{"compound": "La3O4Br", "space_group": "P4/mmm", "method": "PBEsol", "me* [mₑ]": 0.48}
{"compound": "ordered Cd₀.₂₅Zn₀.₇₅O", "space_group": "P-4m2", "method": "r2SCAN", "me* [mₑ]": 0.13}
{"compound": "ordered In₀.₇₅Al₀.₂₅As₀.₅Sb₀.₅", "space_group": "Cmm2", "method": "r2SCAN", "remark": "doubtful: the gap is so narrow that the bands may be inverted", "me* [mₑ]": 0.03}
{"compound": "Au₃VSe₄", "space_group": "P-43m", "method": "WC", "remark": "doubtful", "me* [mₑ]": 0.48}
{"compound": "HfH₂SeS", "space_group": "C2/m", "method": "rVV10", "remark": "doubtful", "me* [mₑ]": 0.50}
{"compound": "SnSi5", "space_group": "I-4m2", "method": "WC", "me* [mₑ]": 0.27}
{"compound": "NaLi₂V₃O₆", "space_group": "Cm", "method": "r2SCAN+rVV10", "remark": "doubtful", "me* [mₑ]": 1.22}
{"compound": "Au₂HgSiS₂Se₂", "space_group": "Fmm2", "method": "HISS+SOC", "me* [mₑ]": 0.12}
{"compound": "CsScS₂O₈", "space_group": "P-3m1", "method": "TASK", "remark": "doubtful", "me* [mₑ]": 1.58}
{"compound": "ordered Hg₀.₇₅Zn₀.₂₅Se₀.₂₅S₀.₅Te₀.₂₅", "space_group": "Cm", "method": "HSE06", "me* [mₑ]": 0.05}
{"compound": "CsKAsH", "space_group": "P3m1", "method": "PBEsol", "me* [mₑ]": 0.26}
{"compound": "BaSr₅S₂Se₄", "space_group": "C2/m", "method": "r2SCAN", "remark": "doubtful", "me* [mₑ]": 0.41}
{"compound": "MgZn2Se3", "space_group": "P3m1", "method": "HSE06", "me* [mₑ]": 0.15}
{"compound": "HfSn2SSe5", "space_group": "P3m1", "method": "r2SCAN+D3(BJ)", "me* [mₑ]": 0.41}
{"compound": "LaLuNb₂O₈", "space_group": "Cm", "method": "PBEsol", "remark": "doubtful", "me* [mₑ]": 1.46}
{"compound": "Ga₃BP₄", "space_group": "Pmm2", "method": "HSE06", "me* [mₑ]": 0.44}
{"compound": "Ca₂CN₂O", "space_group": "R-3m", "method": "MS1", "me* [mₑ]": 0.82}
{"compound": "Cd2GeSe4", "space_group": "I-42m", "method": "LDA", "me* [mₑ]": 0.14}
{"compound": "BeCd₃TeS₃", "space_group": "R3m", "method": "r2SCAN", "me* [mₑ]": 0.19}
{"compound": "Rb₃SbTe₃", "space_group": "R3m", "method": "LDA", "me* [mₑ]": 0.44}
{"compound": "CaAl2Te4", "space_group": "I422", "method": "AM05", "me* [mₑ]": 0.29}
{"compound": "BiAlO2S", "space_group": "P4mm", "method": "LDA", "me* [mₑ]": 0.37}
{"compound": "Al₃P₂As", "space_group": "C222", "method": "r2SCAN", "me* [mₑ]": 0.31}
{"compound": "In₆GaP₇", "space_group": "R3m", "method": "r2SCAN", "me* [mₑ]": 0.10}